First-principles data

- amorphous In-Ga-Zn-O (In:Ga:Zn = 4:2:3), O atom (bonded to 1 In, 1 Ga and 2 Zn; 3.80 Å from the defect) at interstitial H (charge +1; as a hydroxyl; nearest metals Zn at 2.3 Å, Zn at 2.6 Å, Zn at 2.7 Å, In at 2.8 Å and In at 2.8 Å): r²SCAN (remark: not checked against measurements; a learned potential made the glass; without the cell's charged background, about 0.2 eV higher per unit of positive charge; with the core hole its sign may differ) initial-state O 1s binding-energy shift (relative to its element's mean in the defect-free film) 1.07 eV, initial-state O 1s binding-energy shift (relative to the same atom without the defect) 0.22 eV
- clean Si(001)-(2×1) surface, reaction BH3(g) → BH2* + H* (dissociative adsorption; BH2 goes to the Ge atom and H to the Si atom) at neighbouring atoms of two dimers in one row (bare Si and bare Ge), slab model with a 2.36 nm² lateral cell: RPBE//r2SCAN+rVV10 (remark: r2SCAN+rVV10 missed its lab check on barriers; a higher saddle may lie on the way; the saddle covers only a later part of the step) activation barrier (from the adsorbed state) 1.13 eV, transition-state energy (relative to the separated reactants) -0.50 eV, reverse barrier 0.33 eV
- m-HfO2, interstitial Cu atom (Cu_i), charge 0, spin 1/2, about C1 symmetry, nucleus: Hf with 7 O at 2.04 to 2.29 Å, 4.29 Å from the atom with the most spin: r2SCAN on HSE06 geometries (remark: this charge is never the stable one) net spin on the atom (in its Voronoi cell) 0.022 electrons
- an O vacancy near the interface of amorphous SiO2 on amorphous InGaZnO4 (model 2), 5.7 Å into the amorphous SiO2 from interface 1: HISS (remark: one site in one model; the same calculation in HSE06 missed its lab check) transition level above valence band of amorphous InGaZnO4 (+2/0) 2.10 eV
- interstitial F at the coincidence interface of C54 TiSi2(001) with Ta-terminated WC-type TaN(0001), area per solute 1.38 nm², commensurate at 7:19 surface cells, twist angle of 4.2°, in-plane strains of -1.2% and -1.8% in TaN, lattice axes labelled a < b < c: r²SCAN (remark: this method missed its lab check; an idealized interface, with no sites tried inside the TaN; the host has moments that may be an artifact; the conductor would break within itself first) Rice-Wang change in the work of separation per solute atom (negative if embrittling) (solute on the TaN fracture surface) -2.12 eV, change in the work of separation per area (solute on the TaN fracture surface) -0.25 J/m²
- O-site F dopant in amorphous InGaZnO (In/Ga/Zn = 1/3/6), O site, host distances d(O–Ga) = 1.87, 1.92 Å, d(O–Zn) = 2.02 Å, d(O–In) = 2.42 Å, E_F = E_CBM, μ = ½E(F2) and ½E(O2): HSE06 (relaxed in HSE06) (remark: a learned potential made the glass; not checked against measurements; one site in one model; may include the glass's own relaxation) formation energy (charge +1) -0.17 eV
- molecular O2 interstitial defect in amorphous InZnO (In/Zn = 1/3), at a site beside a void where it rests at charge 0 as a triplet O2 molecule, with O bonded to Zn at 2.23 Å, and O bonded to In at 2.48 Å: r²SCAN (remark: a learned potential made the glass; not checked against measurements, and a related check on crystals missed; one site in one model) transition level below conduction band (0/-1) 0.86 eV
- CaTiO3 perovskite (1 Al replacing Ti, 1 H interstitial, 8-f.u. cell), lowest-energy configuration found, zero stress, space group P1: r2SCAN+rVV10 (remark: not checked against measurements) largest displacement of O from its ideal site 0.51 Å, mean bond length of H 0.974 Å, shortest bond of H 0.974 Å, effective coordination number of H 1
- regular In-O bond near the a-Al2O3/a-InGaZnO4 interface, 3.3 Å into the amorphous InGaZnO4 from interface 2, total charge 0, reaction: In-O + H2 → In-H + H-O: r2SCAN+rVV10 + transition-state theory with a kT/h prefactor (remark: one path at one site in one model; may include a change elsewhere in the stack; the products have a lower arrangement; not checked against measurements) log10 of the zero-point-corrected reverse rate per second (at 125 °C) 10.9, log10 of the zero-point-corrected reverse rate per second (at 400 °C) 11.9
- an O vacancy near the interface of amorphous Al2O3 on amorphous SiO2, 0.6 Å into the amorphous Al2O3 from interface 1, at a site bonded to 1 Al + 1 Si: HSE06 (remark: one site in one model; a metastable level; a lower structure may be missing; this method missed its lab check; includes rebonding) vertical level above valence band of amorphous Al2O3 (charge +1 to +2) 0.35 eV, relaxation energy after the vertical transition (charge +1 to +2) 2.93 eV, mass-weighted displacement ΔQ between the charge states (+2/+1) 9.6 amu^½ Å
- system of two uncharged Ni atoms in free space, spin-polarized (unrestricted), lowest state found: scalar-relativistic Hartree-Fock (remark: unlike r2SCAN's) net number of unpaired spins (0.3 Å apart) 2, net number of unpaired spins (0.45 Å apart) 2, net number of unpaired spins (0.9 Å apart) 6, net number of unpaired spins (1.2 Å apart) 4, net number of unpaired spins (1.3 Å apart) 4, net number of unpaired spins (1.4 Å apart) 4
- Pd2Si in P-62m, isolated 0.9 nm thick (0001) slab, 5 atomic layers thick, both Pd/Si surface layers 1.75 Å above the subsurface Pd/Si layer as cut: PBEsol on rescaled r2SCAN geometries (remark: this method missed its lab check on elements' work functions) work function 4.49 eV